Simulation summary

[ωB97X-D3(BJ)] the reactant complex of the gas-phase reaction SiCl3(CH2CH2CH3) + Si(OH)2(OSiH3)2 → Si(OH)(OSiH3)2(OSiCl2(CH2CH2CH3)) + HCl, singlet; second reactant: a molecular model of a geminal silanol; surface modeled: silica: distance between the H and Cl atoms that become bonded in the reaction = 2.64 angstrom, MBO(H–Cl) for the bond formed during the reaction = 0.03
[ωB97X-D3(BJ)] initial complex formed between WO2Cl2 and CH3OH in the gas phase before protolytic cleavage to WO2(CH3O)Cl and HCl, multiplicity = 1: distance between the H and Cl atoms that become bonded in the reaction = 2.57 angstrom, MBO(H–Cl) for the bond formed during the reaction = 0.02